DFT results

* VB₂F₈ in #12: rVV10 enthalpy of formation -2.8 eV/atom
* Y₃PtAl₃Si₂ in #189: PET-OMAD-S (machine-learned potential) enthalpy of formation -0.9 eV/atom
* YTaN₂O in #26: WC (remark: doubtful: it includes the strain energy of another functional's geometry) enthalpy of formation -2.1 eV/atom
* ZrTeSe₄ in #10, 2D slab, 1 ML: DFT-r2SCAN (remark: doubtful: it includes the strain energy of another functional's geometry) enthalpy of formation -0.7 eV/atom
* Al₂B₄SbPAs₄ in #8: DFT-HSE06 enthalpy of formation -0.1 eV/atom
* V3P in I-4: DFT-PBEsol enthalpy of formation -0.7 eV/atom
* RuNiPt4 in Amm2: SevenNet-0 (machine-learned potential) enthalpy of formation 0.0 eV/atom
* CaAuInGa in #36: PET-OMat-S (machine-learned potential) enthalpy of formation -0.5 eV/atom
* YZn₂Ga₂ in #139: r2SCAN+D3(BJ)-ATM enthalpy of formation -0.5 eV/atom
* InBi₂Se₄ in #166, 2D slab, 1 ML: rVV10 enthalpy of formation -0.3 eV/atom
* MgSc₃S in #221: DFT-PBEsol enthalpy of formation -0.8 eV/atom
* In₂Ga₂Se₅Te in #8: PET-MAD-S 1.6+D3(BJ) (machine-learned potential) enthalpy of formation -0.6 eV/atom
* Ca₄Ag₄Te₄ICl₃ in #8: r2SCAN+D3(BJ) enthalpy of formation -1.5 eV/atom
* BiSb3TeS5 in Pm: MS0 (remark: doubtful: it includes the strain energy of another functional's geometry) enthalpy of formation -0.2 eV/atom
* CaMg2CdSe4 in I4/mmm: DFT-HSE06 enthalpy of formation -1.4 eV/atom
* RhPt₃Cu₁₂ in #123: TPSS (remark: doubtful: it includes the strain energy of another functional's geometry) enthalpy of formation -0.1 eV/atom
* Y2PdAs2 in P63mc: vdW-DF-cx (remark: doubtful: it includes the strain energy of another functional's geometry) enthalpy of formation -1.4 eV/atom
* Ni₅As in #12: DFT-r2SCAN enthalpy of formation -0.1 eV/atom
* Y3PtZn2 in P-3m1: DFT-HSE06 (remark: doubtful: it includes the strain energy of another functional's geometry) enthalpy of formation -0.7 eV/atom
* ordered InP₀.₅Sb₀.₅ in #8: PET-OMat-S (machine-learned potential) enthalpy of formation -0.1 eV/atom
* Mg₄ScZn₅ in #123: MACE-MPA-0 (machine-learned potential) enthalpy of formation -0.1 eV/atom
* CsMgBi in #129: DFT-PBEsol enthalpy of formation -0.5 eV/atom
* CaNbBi₂O₈ in #65: DFT-PBEsol enthalpy of formation -1.8 eV/atom
* Rh4Ni5 in I4/mmm: DFT-PBEsol enthalpy of formation 0.0 eV/atom
* La₃TiAlS₇ in #173: r2SCAN+rVV10 (remark: doubtful: it includes the strain energy of another functional's geometry) enthalpy of formation -2.2 eV/atom
* ZrNbVGe6 in P2: DFT-r2SCAN enthalpy of formation -0.3 eV/atom
* K₃Ag₃Sb₂ in #166: DFT (LDA) enthalpy of formation -0.3 eV/atom
* KAg3Cl5F in Amm2: DFT-r2SCAN enthalpy of formation -1.0 eV/atom
* FrRb₂TaTe₄ in #121: r2SCAN+SOC (remark: doubtful: it includes the strain energy of another functional's geometry) enthalpy of formation -1.0 eV/atom
* Y2CuS2Te2O14 in P-1: DFT-r2SCAN enthalpy of formation -2.0 eV/atom
* Sr8BiSb3O2 in Amm2: MACE-MPA-0 (machine-learned potential) enthalpy of formation -1.6 eV/atom
* Ga₃SeS₂ in #8: rVV10 enthalpy of formation -0.7 eV/atom